DFT results

* tetragonal CoNi4Zn [#123]: DFT (r2SCAN) free-carrier plasma energy without interband screening 4.89 eV, minimum unscreened plasma energy over polarizations 3.02 eV, lowest plasmon energy ħω_pl 11.77 eV, plasmonic figure of merit −ε′/ε″ at 633 nm 0.62, fraction of incident sunlight absorbed by an opaque specimen 29 %, visible light transmittance of a 10 nm film 22 %
* rhombohedral Ca4Au3 [#166]: DFT (r2SCAN) free-carrier plasma energy without interband screening 3.51 eV, minimum unscreened plasma energy over polarizations 3.36 eV, lowest plasmon energy ħω_pl 10.47 eV, plasmonic figure of merit −ε′/ε″ at 633 nm 1.9, fraction of incident sunlight absorbed by an opaque specimen 31 %, visible light transmittance of a 10 nm film 60 %
* rhombohedral TaSeS [#160]: r2SCAN+rVV10 free-carrier plasma energy without interband screening 2.19 eV, minimum unscreened plasma energy over polarizations 0.46 eV, lowest plasmon energy ħω_pl 0.77 eV, interband transition threshold 1.32 eV, width of the transparent window on the high-energy side of the plasmon 0.55 eV, fraction of incident sunlight absorbed by an opaque specimen 70 %
* CsRu2As2 [I4/mmm]: DFT (r2SCAN) free-carrier plasma energy without interband screening 3.03 eV, minimum unscreened plasma energy over polarizations 1.39 eV, lowest plasmon energy ħω_pl 13.82 eV, fraction of incident sunlight absorbed by an opaque specimen 61 %, visible light transmittance of a 10 nm film 31 %, width of the hyperbolic region 0.00 eV
* rhombohedral Zr4C2S [#166]: DFT (r2SCAN) free-carrier plasma energy without interband screening 2.01 eV, minimum unscreened plasma energy over polarizations 0.92 eV, lowest plasmon energy ħω_pl 19.27 eV, fraction of incident sunlight absorbed by an opaque specimen 50 %, visible light transmittance of a 10 nm film 39 %, width of the hyperbolic region 0.00 eV
* hexagonal SrNi6Ge4 [#187]: DFT (r2SCAN) free-carrier plasma energy without interband screening 3.07 eV, minimum unscreened plasma energy over polarizations 2.61 eV, lowest plasmon energy ħω_pl 16.55 eV, plasmonic figure of merit −ε′/ε″ at 633 nm 0.17, fraction of incident sunlight absorbed by an opaque specimen 43 %, visible light transmittance of a 10 nm film 30 %
* orthorhombic KZr2Te6 [#38]: r2SCAN+rVV10 free-carrier plasma energy without interband screening 4.00 eV, minimum unscreened plasma energy over polarizations 0.42 eV, lowest plasmon energy ħω_pl 15.05 eV, interband transition threshold 0.45 eV, fraction of incident sunlight absorbed by an opaque specimen 59 %, visible light transmittance of a 10 nm film 53 %
* orthorhombic Ca2RhIrGe4 [#38]: DFT (r2SCAN) free-carrier plasma energy without interband screening 4.45 eV, minimum unscreened plasma energy over polarizations 3.58 eV, lowest plasmon energy ħω_pl 16.52 eV, plasmonic figure of merit −ε′/ε″ at 633 nm 0.02, fraction of incident sunlight absorbed by an opaque specimen 46 %, visible light transmittance of a 10 nm film 37 %
* hexagonal TiIr3B4 [#176]: DFT (r2SCAN) free-carrier plasma energy without interband screening 2.68 eV, minimum unscreened plasma energy over polarizations 2.20 eV, fraction of incident sunlight absorbed by an opaque specimen 48 %, visible light transmittance of a 10 nm film 20 %, width of the hyperbolic region 0.00 eV, mean imaginary part of the interband dielectric function from 800 to 2500 nm 27
* Zr3Ni2PtAl3 [P-62m]: DFT (r2SCAN) free-carrier plasma energy without interband screening 3.20 eV, minimum unscreened plasma energy over polarizations 2.45 eV, lowest plasmon energy ħω_pl 16.23 eV, fraction of incident sunlight absorbed by an opaque specimen 43 %, visible light transmittance of a 10 nm film 21 %, width of the hyperbolic region 0.00 eV
* orthorhombic Ca2Cu2Si3 [#63]: DFT (r2SCAN) free-carrier plasma energy without interband screening 3.68 eV, minimum unscreened plasma energy over polarizations 2.86 eV, lowest plasmon energy ħω_pl 15.12 eV, fraction of incident sunlight absorbed by an opaque specimen 53 %, visible light transmittance of a 10 nm film 31 %, width of the hyperbolic region 0.00 eV
* orthorhombic SrCa2Ag4 [#71]: DFT (r2SCAN) free-carrier plasma energy without interband screening 4.36 eV, minimum unscreened plasma energy over polarizations 3.67 eV, lowest plasmon energy ħω_pl 4.24 eV, width of the transparent window on the high-energy side of the plasmon 0.00 eV, plasmonic figure of merit −ε′/ε″ at 633 nm 1.0, fraction of incident sunlight absorbed by an opaque specimen 30 %